Simulation summary

## La4SiGeBr4 (P2/m)
r2SCAN+D3(BJ) results
bulk modulus: 25 GPa

## Ta3B4 (Immm)
vdW-DF2 results
mean density of states in a window of roughly ±0.4 eV centred on E_F: 0.276 states/eV per atom

## BaCu6SeTe6 (P2), Bi substituting for Te (site 2 of 4), 1 in 12
SevenNet-0+D3(BJ) (machine-learned potential) results
energy of substitution: 0.58 eV

## Ga2CuInO4 (C2/m), neutral In vacancy, 32-atom cell, from the pure elements
HSE06 hybrid DFT results
remark: doubtful: it includes the strain energy of another functional's geometry
energy of formation: -0.13 eV

## arsenic triselenide (As2Se3), two-dimensional (2D) nanosheet
DFT (PBEsol) results
valence band maximum below the vacuum level: 5.31 eV

## PbZr2C MAX phase(11-20), 5.1 Å film
r2SCAN meta-GGA results
WF: 3.23 eV

## Pd2Te3Se (P21), neutral Pd vacancy (next to 1 Se and 5 Te), 24-atom cell, from the pure elements
rVV10 results
remark: doubtful
energy of formation: 0.91 eV

## MoCoNi2Si5 (Imm2), (010) surface, 3.8 Å film
DFT (PBEsol) results
WF: 4.76 eV

## AgV4S8 (I-4m2)
DFT (PBEsol) results
bulk modulus: 86 GPa

## Nb2LuLaO8 (P2)
r2SCAN meta-GGA results
unit-cell parameter a: 5.168 Å
b: 5.556 Å
c-axis lattice parameter: 5.379 Å

## Hg2ZnSe3 (P3m1), neutral Se vacancy (next to 3 Hg and 1 Zn), 24-atom cell, from the pure elements
DFT-LDA results
energy of formation: 1.94 eV

## FeNi2S4 (I41/amd), Ge substituting for Ni, 1 in 8
r2SCAN meta-GGA results
remark: doubtful: it includes the strain energy of another functional's geometry
energy of substitution: 0.96 eV

## Ta2HfN(100) (P4/nmm), 9.8 Å film
HSE06 hybrid DFT results
remark: doubtful: it includes the strain energy of another functional's geometry
specific surface energy: 2.66 J m⁻²

## barium titanate (BaTiO3) (C2221), Ti-site Sc (site 2 of 2), 1 in 6
r2SCAN-L results
remark: doubtful: it includes the strain energy of another functional's geometry
energy of substitution: 1.65 eV

## Pd3Hf (Pm-3m)
LDA (VWN) results
remark: doubtful
mean density of states in a window of roughly ±0.4 eV centred on E_F: 0.645 states/eV per atom

## Hf4GeSi(101) (P4/mcc), 10.2 Å film
r2SCAN meta-GGA results
WF: 3.46 eV